First-principles data

r2SCAN+rVV10 gives the LiGa6Si (0 1 0) surface (space group Cmce) a work function of 4.7 eV.
r2SCAN+U predicts that vanadium difluoride (space group Pnma) has a density of 3.85 g/cm³ and an energy above competing phases of 55 meV/atom. As measured, VF2 (tetragonal, P42/mnm) has a density of 3960 kg/m³.
evGW0 from r2SCAN predicts that magnesium gallium sulfide (space group Fd-3m) has a least direct gap by evGW0 of 2.85 eV.
r2SCAN+rVV10 predicts that I-copper tungsten selenide has a volume of 23 Å³/atom.
DFT (PBEsol) gives the LiY2AlB8 (1 2 0) surface (space group Amm2) a work function of 3.8 eV.
Boltzmann equation in PET-MAD, on a structure that the potential relaxed and DFT didn't predicts that titanium(IV) oxide (space group Pnma) (temperature: 300) has a share of the lattice thermal conductivity that is tunnelling between modes at 300 K by the Boltzmann equation in a learned potential of 11.27 %, a share of the heat-carrying phonons' scattering that is by four-phonon collisions at 300 K by the Boltzmann equation in a learned potential of 12.1 %, a free path beyond which half of the heat is carried at 300 K by the Boltzmann equation in a learned potential of 13.2 nm, a lattice thermal conductivity along a at 300 K by the Boltzmann equation in a learned potential of 4.42 W/(m K), a lattice thermal conductivity along b at 300 K by the Boltzmann equation in a learned potential of 9.47 W/(m K) and a lattice thermal conductivity along c at 300 K by the Boltzmann equation in a learned potential of 4.21 W/(m K). Experimentally, TiO2 (rutile, P42/mnm) has a thermal conductivity of 9.69 W/(m K) (single crystal, along c, 311 K, high vacuum apparatus). Experimentally, TiO2 (tetragonal) has a thermal conductivity of 8.4 W/(m K) (single crystal, in the basal plane, 298 K).
r2SCAN+rVV10 gives GaAl7Sb8 (space group F-43m) a magnetic moment of 0.0 μB/atom.
strained cells' stresses (r2SCAN) gives MgZnSb2 (space group Pca21) (temperature: 600, bands: hse06, carriers: holes, doping: 19) a longitudinal modulus, as AMSET was given it of 75 GPa.